formula	system	method	remark	result
amorphous SiO2 with a surface concentration of 1.4 free –OH sites/nm²	etch step (*O)SiF3 + HCl(g) → *OH + SiClF3(g) (HCl breaking the last Si-O back bond; once the site has reacted with 2 HF), at the silicon atom originally bound to fluorine at 1.56, 1.57 and 1.58 Å and to oxygen at 1.59 Å, with the 1.59 Å bond being cleaved, 1.45 nm² slab model	transition-state theory on RPBE//r2SCAN+rVV10	r2SCAN+rVV10 missed its lab check on barriers; one patch of a glass that a learned potential made; one site of one small amorphous model; the surface is metastable, as it has a lower form	decadic logarithm of the barrier-crossing frequency per vacant site in s⁻¹ from the gas at 1 Torr and 25 °C -22.5; decadic logarithm of the barrier-crossing frequency per vacant site in s⁻¹ from the gas at 1 Torr and 250 °C -12.0; decadic logarithm of the barrier-crossing frequency per vacant site in s⁻¹ from the gas at 1 Torr and 600 °C -6.4
unpassivated Ge(111)-2×2 surface with germanium adatoms	reaction SiH3Cl(g) → SiH2Cl* + H* (dissociative adsorption; SiH2Cl goes to the Ge rest atom and H to the Ge adatom) at an adatom and the nearest rest atom (bare Ge and bare Ge), slab model with a 1.66 nm² lateral cell	transition-state theory on r2SCAN+rVV10	this method missed its lab check on barriers	log10 of the number of barrier crossings per second per free site from the gas at 1 Torr, 300 °C -1.8; log10 of the number of barrier crossings per second per free site from the gas at 1 Torr, 400 °C -1.3; log10 of the number of barrier crossings per second per free site from the gas at 1 Torr, 500 °C -0.9; log10 k (s⁻¹) for barrier crossing from the adsorbed state, 300 °C 5.4; log10 k (s⁻¹) for barrier crossing from the adsorbed state, 400 °C 6.2; log10 k (s⁻¹) for barrier crossing from the adsorbed state, 500 °C 6.8